Calculated properties

When Al 6-mer on monolayer hexagonal BN (lowest-energy structure found, unreacted with the surface) is calculated with r2SCAN+rVV10 (remark: this method missed its lab check), the −E_form per atom of the adsorbed cluster, relative to isolated adatoms (positive = stable) is 1.87 eV, the energy required to detach a single atom from the cluster onto the bare surface as an isolated adatom is 2.82 eV, the energy per atom relative to the bulk metal is 1.57 eV, the average binding energy per atom of the supported cluster, free-atom reference (positive = bound) is 2.17 eV, the binding energy relative to separate adsorbed clusters of 4 and 2 atoms (positive if bound) is 3.83 eV and the binding energy relative to separate adsorbed clusters of 3 and 3 atoms (positive if bound) is 3.88 eV.

We ran LAK on r2SCAN geometries on an In atom (neighbours O at 2.12, 2.15, 2.17, 2.20 and 2.24 Å; nearest metal Ga at 2.96 Å; 2.19 Å from the defect) at an O vacancy (charge +1; the missing O was bonded to 2 In and 2 Zn; nearest metals Zn at 1.8 Å, Zn at 1.9 Å, In at 2.2 Å, In at 2.6 Å and Ga at 3.3 Å) in non-crystalline In–Ga–Zn oxide with [In]:[Ga]:[Zn] = 2:1:2 (remark: not checked against measurements; a learned potential made the glass; it may ionize in a larger cell; the isotropic part lacks core polarization; this form is never the stable one in HSE06) and found that its isotropic part of the ¹¹⁵In hyperfine tensor is 193 MHz, its principal value of A(¹¹⁵In) with the smallest magnitude is 176 MHz, its intermediate-magnitude principal value of the ¹¹⁵In hyperfine tensor is 178 MHz and its largest-magnitude principal value of the ¹¹⁵In hyperfine tensor is 225 MHz.

When the gas-phase reaction Ge(tBu)Cl3 → GeCl3 + tBu is calculated with CCSD(T)//PBE0-D3(BJ), the bond strength as the dissociation enthalpy at T = 298 K is 321.2 kJ mol⁻¹.

When the reaction SiH2(g) + CH3* → CH2(SiH3)* (insertion in a surface bond) at a surface Si atom at a step's edge on 4H-SiC(000-1) with single-bilayer steps and hydrogen passivation everywhere but the reaction site (H* on an Si next to the site, 2.62 nm² cell) is calculated with RPBE//r2SCAN+rVV10 (remark: not checked against measurements; a structure isn't fully relaxed), the ETS − E(separated reactants) is 0.80 eV.